Computed values

We ran DFT-r2SCAN on orthorhombic VTiPb2S6 (space group Pmm2, no. 25) and found that its highest spin magnetic moment among all atomic sites is 0.916 μB.